Computed values

DFT-r2SCAN predicts that PbEuF7 (P21) has a 6s orbital population per Pb atom (occupied states) of 0.8, an occupied Pb 6s band centre relative to the VBM of -7.19 eV, a 6p orbital population per Pb atom (occupied states) of 0.6, an occupied Pb 6p band centre relative to the VBM of -4.05 eV, a 5d orbital population per Eu atom (occupied states) of 0.9 and an occupied Eu 5d band centre relative to the VBM of -3.11 eV.
DFT-r2SCAN gives Hf3N (P6_322, No. 182) a Drude plasma frequency of 2.03 eV, a root-mean-square Fermi velocity of 3.51 ×10⁵ m/s, a λ × ρ0 of 43.4 ×10⁻¹⁶ Ω m², a minimum plasma frequency of 1.44 eV, a maximum plasma frequency of 2.88 eV and a ρλ product along the best axis of 22.2 ×10⁻¹⁶ Ω m².
DFT-r2SCAN gives RbGdBeF6 (P21/m) a calculated minimum direct energy gap of 6.79 eV.
DFT-r2SCAN predicts that SnRu6Y12 (Im-3, No. 204) has a d ln μ/d ln V of the magnetic moment μ of 5.30 and a K of 63.4 GPa.